We ran r2SCAN+D4 on C8H7BrO2 (space group P-1) (at 6 GPa) (remark: doubtful) and found that its m$_{h}$* (harmonic average over directions) is 1.931 m_e.
We ran MACE-MPA-0 (machine-learned potential) on Pt$_{2}$Cr (space group Cm) and found that its frequency of the lowest Γ-point optical mode (negative values denote imaginary frequencies) is 39.16 1/cm.
When CuFeTa$_{2}$ (space group P4/mmm) is calculated with HISS, the atomic volume is 14.8 Å^3/atom.
When MnZrO3 (space group R3c) (+1.5% biaxial strain in the (0001) plane) is calculated with MS2, the calculated E$_{g}$ is 2.52 eV.
When BaNbAs2O8 (space group P-3m1) is calculated with r2SCAN meta-GGA, the density is 4.356 g/cc, the mean nearest-neighbour distance is 1.817 angstrom, the a is 5.530 angstrom, the unit-cell parameter c is 7.313 angstrom and the As-site bond length averaged over the 4 nearest neighbours is 1.700 angstrom.
When CuCsGeF$_{6}$ (space group P312) is calculated with PET-MAD-S 1.6 (machine-learned potential), the frequency of the lowest Γ-point optical mode (negative values denote imaginary frequencies) is 27.32 1/cm.
We ran AM05 on CuGeF$_{4}$ (space group C2/c) (at 3 GPa) and found that its largest local spin magnetic moment μ$_{spin}$ is 0.644 μB.
When SnInW$_{6}$ (space group Pm$\bar{3}$) is calculated with SevenNet-l3i5 (machine-learned potential), the frequency of the lowest Γ-point optical mode (negative values denote imaginary frequencies) is 87.10 1/cm.
We ran DFT (PBEsol) on Ga$_{2}$Cr$_{3}$ (space group P4/mbm) (remark: not the ground state) and found that its atomic volume is 12.8 Å^3/atom.
We ran MACE-MPA-0 (machine-learned potential) on WTiK$_{2}$N$_{4}$ (space group I$\bar{4}$) and found that its atomic volume is 18.0 Å^3/atom.
We ran DFT (PBEsol) on FeMo$_{3}$ (space group Pm$\bar{3}$n) and found that its largest local spin magnetic moment μ$_{spin}$ is 1.790 μB, its isotropic Poisson ratio (VRH) is 0.297, its longitudinal sound speed in the polycrystalline material is 6.498 km s⁻¹, its v$_{t}$ (polycrystal) is 3.491 km s⁻¹ and its Debye temperature from elastic constants is 478.7 K.
We ran PET-OMAD-S (machine-learned potential) on ordered K$_{0.25}$Li$_{0.75}$HSe (space group P2) (remark: without LO-TO splitting) and found that its highest phonon wavenumber at q = 0 (without LO–TO splitting) is 2257 1/cm.
When Zn$_{2}$Sr$_{4}$N$_{2}$AsP (space group Pm) is calculated with HSE06 hybrid DFT, the a is 6.883 angstrom, the lattice parameter b is 3.989 angstrom, the unit-cell parameter c is 8.544 angstrom, the density is 4.577 g/cc, the mean nearest-neighbour distance is 2.279 angstrom and the lattice angle β of the conventional cell is 107.9 °.
When Lu2Co3NiSi4 (space group I212121) is calculated with r2SCAN meta-GGA, the formation energy from the elements is -0.77 eV atom⁻¹.
We ran HSEsol on ReV$_{3}$S$_{6}$Se$_{2}$ (space group Imm2) and found that its largest local spin magnetic moment μ$_{spin}$ is 1.154 μB.
When Ni$_{4}$Ti$_{3}$Ge$_{2}$Si$_{2}$ (space group Immm) is calculated with SevenNet-0 (machine-learned potential), the frequency of the lowest Γ-point optical mode (negative values denote imaginary frequencies) is 63.39 1/cm.
We ran r2SCAN meta-GGA on SnCdCa (space group P6$_{3}$/mmc) and found that its atomic volume is 27.2 Å^3/atom.
When In$_{2}$IrCa (space group Cmcm) is calculated with OFR2, the formation energy from the elements is -0.52 eV atom⁻¹.
When In$_{3}$BAs$_{2}$Sb$_{2}$ (space group P3m1) is calculated with r2SCAN+D3(BJ), the density of electronic states g(E) within roughly 0.2 eV on either side of the Fermi level is 0.123 states/eV per atom.
When UWB4 (space group Cmmm) (+2% biaxial strain in the (001) plane) is calculated with AM05+SOC (remark: doubtful), the largest local spin magnetic moment μ$_{spin}$ is 0.317 μB.
When SnCd$_{2}$O$_{4}$ (space group C2/m) is calculated with HSE06 hybrid DFT, the calculated E$_{g}$ is 1.92 eV.
When Nb4Mn (space group I4/m) (on the lattice of V4Mn) is calculated with r2SCAN+rVV10, the density of electronic states g(E) within roughly 0.2 eV on either side of the Fermi level is 0.593 states/eV per atom.
When CsCl-type NpAs (space group Pm-3m) is calculated with HSE06 hybrid DFT, the magnetic moment is 1.99 μB/atom.
When Hf3Zr2VN6 (space group P3m1) (+2% biaxial strain in the (0001) plane) is calculated with r2SCAN+D3(BJ), the atomic volume is 11.5 Å^3/atom.